Relaxed structures from a DFT study of interstitial Cu at the P core of the 30° Shockley partial in BP (F-43m)

They can include metastable forms and reference structures, such as a clean host or a free molecule. Learned potentials proposed many of the starting structures, and made any amorphous part.

The defect in the dipole's cell (B288CuP288, charge +1), relaxed in r2SCAN:
577
Lattice="17.1489 -15.7539 0.7958 16.2748 15.7539 -0.6512 0 0 12.8304" pbc="T T T"
P 10.005 7.541 -0.247
B 11.878 8.189 -0.156
B 22.995 8.185 -0.197
B 13.822 2.945 -0.051
P 13.772 4.91 -0.104
P 19.336 4.908 -0.083
B 15.626 5.561 -0.082
B 21.173 5.57 -0.126
P 15.608 7.525 -0.094
P 21.156 7.522 -0.135
B 17.462 8.175 -0.09
P 17.466 10.138 -0.068
P 11.893 10.166 -0.136
B 13.769 10.807 -0.076
B 19.318 10.788 -0.086
P 17.547 2.289 -0.016
B 19.38 2.949 -0.04
P 13.814 12.774 -0.012
P 19.339 12.75 -0.034
B 15.688 13.43 0.012
P 10.345 -0.374 0.125
B 12.133 0.315 0.065
B 17.624 0.325 0.064
B 10.37 -2.349 0.236
B 21.47 -2.28 0.212
P 23.418 -5.546 0.361
B 8.579 -5.035 0.374
B 25.289 -4.863 0.449
P 8.585 -3.126 0.365
P 25.293 -2.859 0.407
P 6.719 -5.634 0.467
B 4.906 -2.354 0.573
B 27.21 -2.253 0.729
P 4.955 -0.362 0.697
B 3.176 0.333 0.792
P 32.962 -0.337 0.927
B 31.148 0.336 0.97
P 3.351 2.312 0.955
B 5.242 2.965 1.004
P 27.367 -0.283 1.089
P 5.299 4.933 1.098
B 27.6 3.023 1.228
P 27.619 4.964 1.257
B 7.184 5.555 1.253
B 9.069 8.214 1.323
P 9.152 2.249 1.409
P 25.768 2.394 1.411
P 10.964 4.905 1.421
B 23.935 5.606 1.373
P 23.924 7.545 1.38
B 11.011 2.934 1.484
B 22.143 2.966 1.505
P 16.562 4.906 1.531
P 22.106 4.924 1.466
B 12.828 5.563 1.481
B 18.407 5.56 1.521
P 12.814 7.534 1.464
P 18.387 7.519 1.509
B 14.678 8.182 1.505
B 20.232 8.17 1.481
P 14.689 10.149 1.528
P 20.23 10.124 1.499
B 16.551 10.8 1.546
P 7.683 -0.58 1.556
B 20.407 0.333 1.641
P 14.768 2.288 1.577
P 20.318 2.296 1.564
B 16.61 2.944 1.576
P 16.588 12.765 1.604
B 18.446 13.423 1.597
B 16.821 -12.77 1.746
P 13.036 -0.345 1.702
P 18.577 -0.329 1.671
P 24.076 -0.275 1.668
B 9.398 0.285 1.693
B 14.863 0.325 1.676
P 14.965 -13.433 1.754
P 16.865 -10.806 1.806
B 18.725 -10.152 1.823
P 18.743 -8.184 1.847
B 15.035 -7.53 1.842
P 15.022 -5.571 1.831
B 16.866 -4.913 1.821
P 11.294 -2.985 1.842
P 16.825 -2.951 1.774
B 13.116 -2.308 1.784
B 18.667 -2.293 1.772
B 13.185 -10.14 1.853
P 13.191 -8.187 1.87
B 20.606 -7.532 1.888
P 20.601 -5.561 1.871
B 11.321 -4.943 1.883
B 22.462 -4.9 1.93
P 22.431 -2.927 1.863
B 24.283 -2.232 1.922
P 24.352 -8.205 2.029
B 9.498 -7.567 1.967
P 9.493 -5.626 1.972
B 7.65 -2.458 1.958
B 25.763 0.535 1.987
P 26.233 -5.548 2.096
B 5.798 -4.988 2.095
P 5.809 -3.046 2.128
B 28.116 -4.921 2.252
P 28.154 -2.948 2.32
B 5.997 0.294 2.29
B 30.056 -2.313 2.395
P 2.259 -0.344 2.376
B 0.445 0.333 2.419
P 30.243 -0.334 2.559
B 28.465 0.337 2.636
P 6.163 2.3 2.62
P 28.513 2.332 2.777
B 8.131 2.89 2.919
P 8.13 4.886 2.906
B 26.699 5.615 2.882
B 24.84 3.114 2.978
P 24.841 5.013 2.972
B 10.008 5.551 2.992
P 10.005 7.543 2.961
B 23.002 8.178 3.011
P 11.973 2.279 3.133
P 23.057 2.333 3.113
P 13.772 4.91 3.105
P 19.341 4.908 3.124
B 15.626 5.561 3.125
B 21.179 5.568 3.081
P 15.608 7.526 3.113
P 21.159 7.522 3.072
B 11.878 8.191 3.054
B 17.463 8.176 3.117
P 17.468 10.139 3.138
P 11.891 10.169 3.074
B 13.766 10.808 3.135
B 19.322 10.789 3.121
B 23.091 0.354 3.218
P 17.552 2.289 3.191
B 13.822 2.944 3.158
B 19.386 2.947 3.167
P 13.808 12.776 3.201
P 19.352 12.752 3.171
B 15.681 13.43 3.225
P 17.721 -13.436 3.339
P 15.811 -0.333 3.287
P 21.304 -0.316 3.281
B 12.093 0.318 3.296
B 17.642 0.326 3.268
B 14.072 -12.761 3.385
B 19.593 -12.772 3.364
P 14.101 -10.801 3.437
P 19.645 -10.807 3.428
B 15.949 -10.147 3.42
P 15.96 -8.185 3.442
B 17.812 -7.53 3.447
P 17.801 -5.567 3.434
B 14.091 -4.92 3.435
P 14.054 -2.96 3.391
P 19.613 -2.948 3.401
B 15.886 -2.296 3.366
B 21.458 -2.279 3.423
P 10.276 -0.388 3.361
B 21.519 -10.161 3.489
P 10.428 -8.203 3.546
P 21.543 -8.185 3.508
B 12.266 -7.538 3.486
P 12.255 -5.585 3.477
B 19.654 -4.912 3.455
B 10.358 -2.34 3.451
B 23.415 -7.536 3.6
P 23.42 -5.547 3.568
B 8.555 -4.968 3.59
P 8.545 -3.007 3.587
P 25.305 -2.872 3.608
Cu 7.734 0.667 3.575
P 6.718 -5.628 3.677
B 25.294 -4.869 3.654
B 4.934 -2.36 3.78
B 27.234 -2.265 3.919
P 5.037 -0.384 3.904
B 25.799 0.531 3.874
B 3.224 0.327 3.973
P 27.477 -0.297 4.188
P 32.94 -0.336 4.157
B 31.122 0.335 4.205
P 3.361 2.308 4.162
B 5.252 2.959 4.24
P 5.301 4.931 4.309
B 27.614 3.028 4.407
P 25.793 2.389 4.477
P 27.624 4.967 4.456
B 7.185 5.554 4.466
B 9.069 8.215 4.532
P 10.964 4.907 4.633
B 23.934 5.607 4.607
P 23.924 7.546 4.604
P 9.157 2.268 4.687
B 11.027 2.934 4.697
B 22.138 2.967 4.723
P 16.562 4.906 4.737
P 22.104 4.925 4.682
B 12.829 5.562 4.69
B 18.407 5.559 4.727
P 12.815 7.533 4.672
P 18.386 7.518 4.716
B 14.679 8.181 4.712
B 20.23 8.169 4.688
P 14.69 10.148 4.735
P 20.226 10.121 4.708
P 24.181 -0.269 4.764
P 14.771 2.288 4.784
P 20.315 2.296 4.781
B 16.611 2.944 4.783
B 16.553 10.799 4.752
P 16.592 12.764 4.808
B 18.451 13.422 4.8
P 13.051 -0.344 4.899
P 18.567 -0.33 4.896
B 14.872 0.325 4.874
B 20.39 0.332 4.872
P 14.959 -13.433 4.969
B 16.817 -12.769 4.96
P 16.863 -10.805 5.015
B 18.724 -10.15 5.033
P 15.021 -5.571 5.04
B 16.865 -4.913 5.029
P 11.298 -2.986 5.047
P 16.823 -2.951 4.984
B 13.119 -2.308 4.988
B 18.664 -2.293 4.983
B 9.31 0.28 4.993
B 13.188 -10.138 5.058
P 13.192 -8.185 5.078
P 18.743 -8.183 5.056
B 15.035 -7.529 5.05
B 20.607 -7.53 5.097
P 20.603 -5.558 5.078
B 11.323 -4.944 5.086
B 22.467 -4.895 5.136
P 22.442 -2.919 5.067
B 24.307 -2.225 5.113
P 24.352 -8.206 5.237
B 9.498 -7.568 5.164
P 9.494 -5.628 5.162
P 26.23 -5.546 5.307
B 5.792 -4.992 5.308
B 7.623 -2.445 5.262
P 5.794 -3.052 5.356
B 28.111 -4.915 5.465
P 28.144 -2.938 5.537
B 30.04 -2.308 5.61
P 2.286 -0.345 5.567
B 0.471 0.333 5.612
B 5.898 0.311 5.566
P 7.599 -0.564 5.688
P 30.157 -0.324 5.795
B 28.313 0.361 5.874
P 6.181 2.279 5.856
P 28.468 2.337 5.989
P 8.126 4.884 6.12
B 26.704 5.604 6.088
B 8.117 2.887 6.171
B 24.902 2.961 6.177
P 24.873 4.932 6.175
B 10.006 5.552 6.202
P 10.006 7.542 6.169
B 22.995 8.185 6.219
P 11.979 2.279 6.348
P 23.083 2.313 6.314
P 13.773 4.91 6.313
P 19.336 4.908 6.332
B 15.627 5.561 6.333
B 21.173 5.57 6.29
P 15.608 7.525 6.321
P 21.155 7.522 6.28
B 11.878 8.19 6.26
B 17.462 8.175 6.325
P 17.466 10.138 6.347
P 11.893 10.166 6.279
B 13.769 10.807 6.339
B 19.317 10.788 6.33
B 23.226 0.358 6.399
P 17.546 2.288 6.401
B 13.825 2.945 6.367
B 19.38 2.948 6.375
P 13.814 12.774 6.403
P 19.339 12.75 6.383
B 15.687 13.43 6.428
P 17.729 -13.436 6.545
P 15.795 -0.334 6.499
P 21.377 -0.318 6.469
B 12.127 0.314 6.484
B 17.623 0.325 6.48
B 14.051 -12.768 6.596
B 19.599 -12.774 6.571
P 14.093 -10.804 6.646
P 19.648 -10.808 6.635
B 15.945 -10.149 6.629
P 15.959 -8.186 6.65
P 17.803 -5.566 6.642
B 14.087 -4.92 6.643
P 14.049 -2.96 6.6
P 19.619 -2.944 6.607
B 15.881 -2.297 6.575
B 21.47 -2.28 6.627
P 10.338 -0.379 6.574
B 21.521 -10.162 6.698
P 21.543 -8.186 6.716
B 12.264 -7.54 6.694
B 17.812 -7.53 6.655
P 12.25 -5.586 6.685
B 19.657 -4.91 6.662
B 10.367 -2.352 6.656
P 10.423 -8.202 6.754
B 23.415 -7.535 6.808
P 23.418 -5.545 6.776
B 8.578 -5.033 6.793
P 8.581 -3.123 6.792
P 25.293 -2.859 6.822
P 6.719 -5.634 6.884
B 25.289 -4.863 6.865
B 4.903 -2.351 6.991
B 27.21 -2.253 7.144
P 4.947 -0.357 7.136
B 3.169 0.334 7.21
P 32.961 -0.337 7.344
B 31.147 0.336 7.386
P 3.357 2.312 7.376
P 27.367 -0.283 7.504
B 5.258 2.957 7.453
P 5.302 4.928 7.519
B 27.6 3.022 7.643
P 27.619 4.963 7.672
B 7.184 5.558 7.675
B 9.069 8.214 7.739
P 25.769 2.394 7.826
P 10.964 4.904 7.84
B 23.935 5.605 7.788
P 23.924 7.545 7.795
P 9.145 2.244 7.853
B 11.004 2.932 7.904
B 22.143 2.966 7.92
P 16.562 4.906 7.947
P 22.106 4.924 7.881
B 12.827 5.563 7.897
B 18.407 5.56 7.936
P 12.814 7.534 7.88
P 18.386 7.519 7.925
B 14.678 8.182 7.921
B 20.232 8.171 7.896
P 14.689 10.149 7.944
P 20.23 10.125 7.914
P 14.767 2.287 7.996
P 20.319 2.296 7.979
B 16.609 2.944 7.993
B 16.55 10.8 7.961
P 16.588 12.765 8.02
B 18.445 13.424 8.013
P 7.67 -0.544 8.053
P 13.029 -0.345 8.124
P 18.577 -0.329 8.086
P 24.076 -0.275 8.083
B 9.379 0.293 8.13
B 14.858 0.324 8.092
B 20.407 0.333 8.057
P 14.965 -13.433 8.17
B 16.82 -12.77 8.163
P 16.864 -10.806 8.221
B 18.725 -10.151 8.24
P 15.022 -5.571 8.246
B 16.866 -4.913 8.236
P 16.825 -2.951 8.189
B 13.115 -2.308 8.201
B 18.667 -2.293 8.187
B 13.185 -10.141 8.268
P 13.191 -8.187 8.285
P 18.743 -8.184 8.263
B 15.035 -7.53 8.257
B 20.605 -7.532 8.304
P 20.601 -5.561 8.287
B 11.32 -4.943 8.299
B 22.462 -4.9 8.345
P 11.293 -2.985 8.262
P 22.431 -2.927 8.279
B 24.283 -2.232 8.337
P 24.352 -8.205 8.446
B 9.498 -7.568 8.382
P 9.493 -5.628 8.388
B 7.646 -2.443 8.382
B 25.763 0.535 8.402
P 26.233 -5.548 8.512
B 5.798 -4.986 8.511
P 5.808 -3.043 8.546
B 28.116 -4.92 8.668
P 28.154 -2.948 8.736
B 6.024 0.299 8.707
B 30.056 -2.313 8.81
P 2.259 -0.343 8.794
B 0.445 0.333 8.837
P 30.243 -0.334 8.975
P 6.211 2.264 9.046
B 28.465 0.338 9.051
P 28.512 2.332 9.192
P 8.132 4.876 9.32
B 26.7 5.614 9.297
B 8.128 2.873 9.358
B 24.84 3.113 9.393
P 24.841 5.013 9.387
B 10.005 5.552 9.408
P 10.005 7.542 9.377
B 23.001 8.177 9.426
P 23.057 2.333 9.528
P 13.77 4.908 9.521
P 19.341 4.907 9.539
B 15.625 5.561 9.541
B 21.179 5.568 9.496
P 15.608 7.525 9.528
P 21.158 7.522 9.487
B 11.877 8.191 9.469
B 17.462 8.176 9.532
P 11.891 10.169 9.49
B 19.322 10.791 9.536
B 23.092 0.354 9.633
P 11.964 2.277 9.554
P 17.552 2.289 9.607
B 13.815 2.942 9.575
B 19.386 2.947 9.582
P 17.469 10.14 9.554
B 13.766 10.808 9.55
P 13.808 12.776 9.616
P 19.355 12.755 9.586
B 15.681 13.43 9.641
P 15.81 -0.333 9.701
P 21.305 -0.316 9.696
B 12.072 0.314 9.713
B 17.641 0.326 9.682
P 17.722 -13.437 9.755
B 14.072 -12.761 9.8
B 19.595 -12.773 9.781
P 19.647 -10.807 9.844
B 15.949 -10.147 9.835
P 17.801 -5.566 9.849
B 14.091 -4.921 9.85
P 14.053 -2.961 9.806
P 19.613 -2.948 9.816
B 15.886 -2.296 9.781
B 21.458 -2.279 9.838
P 10.242 -0.378 9.784
P 14.1 -10.801 9.852
B 21.52 -10.162 9.905
P 15.96 -8.185 9.857
P 21.543 -8.186 9.924
B 12.266 -7.539 9.901
B 17.812 -7.53 9.862
P 12.255 -5.586 9.892
B 19.654 -4.912 9.87
B 10.354 -2.334 9.866
P 10.428 -8.204 9.961
B 23.415 -7.535 10.015
P 23.42 -5.546 9.983
B 8.555 -4.97 10.005
P 8.545 -3.011 10.002
P 25.305 -2.872 10.023
P 6.718 -5.629 10.092
B 25.294 -4.869 10.069
B 4.935 -2.353 10.194
B 27.234 -2.265 10.334
P 5.066 -0.375 10.306
B 25.799 0.531 10.289
B 3.241 0.324 10.385
P 27.477 -0.297 10.604
P 32.941 -0.337 10.573
B 31.122 0.335 10.621
P 3.371 2.305 10.573
B 5.265 2.948 10.642
P 5.306 4.923 10.719
B 27.614 3.028 10.822
P 25.793 2.389 10.892
P 27.624 4.966 10.871
B 7.187 5.554 10.876
B 9.068 8.215 10.947
P 10.958 4.899 11.046
B 23.934 5.607 11.022
P 23.924 7.546 11.019
P 9.12 2.235 11.055
B 10.992 2.924 11.111
B 22.138 2.967 11.138
P 22.104 4.925 11.097
B 12.824 5.559 11.104
B 18.407 5.559 11.142
P 12.813 7.531 11.087
P 18.386 7.518 11.131
B 14.678 8.18 11.128
B 20.231 8.169 11.103
P 20.227 10.122 11.123
P 24.181 -0.269 11.179
P 14.769 2.288 11.198
P 20.315 2.296 11.196
B 16.61 2.944 11.197
P 16.562 4.906 11.152
P 14.69 10.147 11.15
B 16.553 10.799 11.167
P 16.593 12.764 11.223
B 18.452 13.422 11.214
P 13.05 -0.343 11.309
P 18.567 -0.33 11.311
B 14.87 0.324 11.286
B 20.39 0.332 11.287
P 14.959 -13.433 11.384
B 16.817 -12.769 11.375
P 16.863 -10.805 11.43
B 18.723 -10.15 11.448
B 16.865 -4.913 11.445
P 16.823 -2.951 11.399
B 13.119 -2.307 11.401
B 18.664 -2.293 11.398
B 9.278 0.283 11.384
B 13.188 -10.138 11.473
P 13.192 -8.186 11.493
P 18.743 -8.182 11.47
B 15.035 -7.529 11.465
B 20.606 -7.529 11.511
P 15.021 -5.571 11.455
P 20.603 -5.558 11.493
B 11.323 -4.944 11.5
P 11.297 -2.986 11.458
P 22.442 -2.918 11.482
B 24.307 -2.225 11.528
B 9.499 -7.57 11.578
P 9.495 -5.631 11.575
B 22.467 -4.895 11.551
P 24.352 -8.207 11.651
P 26.23 -5.546 11.722
B 5.794 -4.991 11.722
B 7.623 -2.438 11.669
P 5.797 -3.05 11.767
B 28.111 -4.915 11.88
P 28.144 -2.938 11.952
B 30.04 -2.308 12.025
P 7.615 -0.541 12.032
P 2.293 -0.346 11.976
B 0.476 0.333 12.027
B 5.915 0.315 11.967
P 30.156 -0.324 12.21
B 28.313 0.361 12.289
P 6.187 2.275 12.258
P 28.467 2.337 12.404
P 8.128 4.88 12.527
B 26.704 5.604 12.503
B 8.118 2.882 12.557
B 24.902 2.961 12.592
P 24.873 4.932 12.59
B 10.004 5.551 12.614
P 23.083 2.313 12.73
B 23.226 0.358 12.814
P 11.975 2.278 12.753
P 15.796 -0.334 12.912
P 21.377 -0.318 12.884
P 17.73 -13.437 12.957
B 14.05 -12.768 13.011
B 19.599 -12.775 12.979
P 19.649 -10.808 13.048
B 15.945 -10.149 13.043
P 14.049 -2.96 13.014
P 19.618 -2.944 13.022
B 15.882 -2.297 12.99
P 14.093 -10.804 13.061
B 21.521 -10.162 13.106
P 15.959 -8.186 13.065
P 21.543 -8.186 13.129
B 12.264 -7.54 13.109
B 17.812 -7.53 13.07
P 12.25 -5.586 13.1
P 17.803 -5.566 13.057
B 14.087 -4.92 13.058
B 19.657 -4.91 13.077
P 10.423 -8.202 13.169
B 23.415 -7.536 13.221
